Task: estimate the DFT-r2SCAN result for Y impurity in NiSi in #62 (rich limits from the elemental reference phases or the onset of spontaneous vacancy formation, neglecting secondary compound phases) (remark: this method missed its lab check; this route is in doubt).
Answer: Q (V_Ni mechanism, equilibrium, Ni-rich, from the most stable site) 5.84 eV and equilibrium activation energy for diffusion by the Ni vacancy mechanism, relative to its most stable site (Si-rich limit) 3.00 eV

Q: What does RPBE on r2SCAN geometries give for dissolved Pd in NiAl in Pm-3m (rich limits set by the pure elements or spontaneous vacancies, ignoring other compounds) (remark: the same calculation in r2SCAN missed its lab check; this route is in doubt)?
A: The Q (V_Ni mechanism, equilibrium, Ni-rich, from the most stable site) is 3.61 eV, the equilibrium activation energy for diffusion by the Al vacancy mechanism, relative to its most stable site (Ni-rich limit) is 2.53 eV, the equilibrium activation energy for diffusion by the Ni vacancy mechanism, relative to its most stable site (Al-rich limit) is 2.34 eV and the Q (V_Al mechanism, equilibrium, Al-rich, from the most stable site) is 5.43 eV.